Calculations on the bimolecular gas-phase abstraction step CF3 + SiH3N(CH3)2 → CHF3 + SiH2N(CH3)2 with ωB97M-V//ωB97X-D3(BJ) yield a ratio of the Eckart tunneling-corrected to the uncorrected rate constant for the highest TS at 100 °C of 1.5, a ratio of the Eckart tunneling-corrected to the uncorrected rate constant for the highest TS at 200 °C of 1.3, a ratio of the Eckart tunneling-corrected to the uncorrected rate constant for the highest TS at 300 °C of 1.2 and a ratio of the Eckart tunneling-corrected to the uncorrected rate constant for the highest TS at 400 °C of 1.1. Calculations on the gas-phase reaction Ir(Me-amd)(CO)2 + CH3 → Ir(CH3NC(CH3)NCH2)(CO)2 + CH4 (Me-amd: N,N'-dimethylacetamidinate) with ωB97M-V//ωB97X-D3(BJ) yield a ratio of the Eckart tunneling-corrected to the uncorrected rate constant for the highest TS at 100 °C of 5.5, a ratio of the Eckart tunneling-corrected to the uncorrected rate constant for the highest TS at 200 °C of 2.8, a ratio of the Eckart tunneling-corrected to the uncorrected rate constant for the highest TS at 300 °C of 2 and a ratio of the Eckart tunneling-corrected to the uncorrected rate constant for the highest TS at 400 °C of 1.6. With ωB97M-V//ωB97X-D3(BJ), we obtain for the gas-phase addition WOF4 + SiCl(CH3)3 → W(Si(CH3)3(O))ClF4 a ratio of the Eckart tunneling-corrected to the uncorrected rate constant for the highest TS at 100 °C of 1, a ratio of the Eckart tunneling-corrected to the uncorrected rate constant for the highest TS at 200 °C of 1, a ratio of the Eckart tunneling-corrected to the uncorrected rate constant for the highest TS at 300 °C of 1 and a ratio of the Eckart tunneling-corrected to the uncorrected rate constant for the highest TS at 400 °C of 1. With ωB97M-V//ωB97X-D3(BJ), we obtain for the gas-phase insertion NbF5 + GeH2 → Nb(GeH2F)F4 a ratio of the Eckart tunneling-corrected to the uncorrected rate constant for the highest TS at 100 °C of 1, a ratio of the Eckart tunneling-corrected to the uncorrected rate constant for the highest TS at 200 °C of 1, a ratio of the Eckart tunneling-corrected to the uncorrected rate constant for the highest TS at 300 °C of 1 and a ratio of the Eckart tunneling-corrected to the uncorrected rate constant for the highest TS at 400 °C of 1.